DFT results

* amorphous HfO2 film surface with an areal OH density of 6.7/nm², reaction C3H7Cl2Si* + H* → C3H8 + Cl2Si* at a full inhibitor layer of trichloro(propyl)silane (bound by Si(nPr)Cl3 + H* → SiC3H7Cl2* + HCl; 2.5 per nm²), surface cell area 1.19 nm²: r2SCAN+rVV10 (remark: this method missed its lab check on layers' densities and losses; a lower path may exist; one patch of a glass that a learned potential made) activation energy Ea 2.43 eV